gas-phase ligand exchange TiCpCl3 + SiH3N(CH3)2 → Ti(N(CH3)2)CpCl2 + SiH3Cl by ωB97X-D3(BJ) => reacting Ti-Cl bond length in reactant 1 2.21 Å, Mayer bond order of the reacting Ti-Cl bond in the first reactant 1.14, first reactant's Hirshfeld charge on titanium 0.35 e, length of the reacting Si–N bond in the second reactant 1.72 Å, Si-N Mayer BO (reacting bond, reactant 2) 1.11, net atomic charge of Si in the second reactant from Hirshfeld analysis 0.34 e
transition structure for formation of Ti(CH₃)Cl₂I and SiH₂ClI via gas-phase ligand exchange of Ti(CH₃)Cl₃ with SiH₂I₂, singlet path by ωB97X-D3(BJ) => interatomic distance R(Ti-Cl) of the cleaving bond 2.50 Å, MBO of the breaking Ti–Cl bond 0.55, interatomic distance R(Si-I) of the cleaving bond 2.71 Å, MBO of the breaking Si–I bond 0.64, d(Ti–I) of the forming bond 2.70 Å, forming-bond Ti-I Mayer BO 0.78
reaction of Ti(CH₃)Cl₃ with Si₂Cl₆ to form Ti(SiCl₃)(CH₃)Cl₂ and SiCl₄ in the gas phase by ωB97X-D3(BJ) => reacting Ti-Cl bond length in reactant 1 2.17 Å, Mayer bond order of the reacting Ti-Cl bond in the first reactant 1.15, first reactant's Hirshfeld charge on titanium 0.45 e, length of the reacting Si–Si bond in the second reactant 2.31 Å, MBO of the reacting Si–Si bond in reactant 2 0.90, net atomic charge of the reacting Si in reactant 2 by Hirshfeld partitioning 0.24 e
transition state of the gas-phase protolysis TiHCpCl2 + H2 → TiH2CpCl + HCl, singlet path by ωB97X-D3(BJ) => interatomic distance R(Ti-Cl) of the cleaving bond 3.49 Å, MBO of the breaking Ti–Cl bond 0.11, interatomic distance of the H–H bond undergoing cleavage 1.63 Å, Mayer bond order for the hydrogen–hydrogen bond being cleaved 0.08, d(Ti–H) of the forming bond 1.72 Å, forming-bond Ti-H Mayer BO 0.85